Calculated properties

When IrSi (Pnma) is measured, the formation enthalpy is -134 kJ/mol, or -0.694 eV/atom (298 K).
Q: What does r2SCAN-L give for orthorhombic iridium monosilicide (remark: doubtful: it includes the strain energy of another functional's geometry)?
A: The ΔH<sub>f</sub> is -0.62 eV/atom.